Computed values

Q: What does r2SCAN give for SrLaAsS in R3m (sheared by +3.6% between the [11-20] and [0001] axes)?
A: The E(ε) − E(0) is 4.970 meV per atom and the shear stress σs is 1.522 GPa.

Task: estimate the PET-OMat-S (machine-learned potential) result for GaBP2 in P-4m2 (biaxially strained by +2.4% in the (110) plane).
Answer: E(ε) − E(0) 10.79 meV per atom and ⟨σ∥⟩ (tension positive) 4.430 GPa